Calculated properties

Q: What does r2SCAN give for a neutral potassium interstitial (K_i) in rhombohedral K2SnTeO6 (space group R3, #146) (simulation box of 40 atoms)?
A: The largest shift of a host atom is 0.264 Å.

Task: estimate the HSE06 result for a (100) film of Mg2Ag2In (about 8 Å thick (on the ordered crystal's own axes)).
Answer: computed band gap 0.00 eV

Q: What does PBEsol give for the (101) surface of CoPt (space group I41/amd) (10.0 Å film)?
A: The mean distance to the nearest neighbour is 2.576 Å, the distance between the film's outermost nuclei is 9.019 Å and the shortest distance between two atoms is 2.537 Å.

Task: estimate the TM result for orthorhombic Y2Sc6Sb3As5 (space group Imm2, #44) (remark: doubtful: it includes the strain energy of another functional's geometry).
Answer: energy of mixing from YSc3Sb4 and YSc3As4 in the Cmmm structure 58.09 meV/atom

Q: What does MACE-MPA-0 (machine-learned potential) give for tetragonal Mg2Co2Si (space group P4/mbm, #127)?
A: The energy of formation is -0.18 eV per atom.

Q: What does BEEF-vdW give for a neutral nitrogen-site vacancy (V_N) (site 2 of 4) in monoclinic CaP2N4 (space group Cc, #9) (28-atom simulation cell, with respect to the elemental phases) (remark: doubtful: it includes the strain energy of another functional's geometry)?
A: The defect formation energy is 2.89 eV.

Task: estimate the PBE0 result for a neutral oxygen-site vacancy (V_O) (site 3 of 3) in monoclinic BaSe2O5 (barium pyroselenite) (space group C2/c, #15) (simulation box of 32 atoms).
Answer: computed widest gap near the Fermi level 3.972 eV and computed gap between filled and empty levels 3.972 eV

Q: What does PBEsol give for monoclinic Sc2Te (space group C2/m, #12) (remark: without LO-TO splitting)?
A: The top optical phonon is 254 cm⁻¹.

Task: estimate the PBEsol result for an aluminum substitutional on zinc (Al_Zn) in monoclinic Ir2CoZn (space group Cm, #8) (on 1 of 9 sublattice sites).
Answer: density of states within about 0.4 eV of the Fermi level 0.936 states/eV per atom, spin polarisation near the Fermi level -21.48 %, net spin moment of the cell 19.32 μB and largest spin moment on one atom 1.742 μB

Q: What does GAM give for the (010) face of monoclinic La6PAs5 (space group C2/m, #12) (6.5 Å slab)?
A: The computed band gap is 0.00 eV.

Q: What does r2SCAN+rVV10 give for Nb7WCo16 (space group P-43m) (remark: doubtful: it includes the strain energy of another functional's geometry)?
A: The energy of formation is 0.02 eV per atom.

Q: What does r2SCAN give for a gallium substitutional on zinc (Ga_Zn) (site 3 of 3) in rhombohedral CdZn5Te6 (space group R3, #146) (on 1 of 20 sublattice sites)?
A: The lattice constant a is 7.574 Å, the lattice constant c is 21.66 Å, the mean distance from the doped site to its 4 nearest neighbours is 2.764 Å and the change in volume per atom is 0.922 %.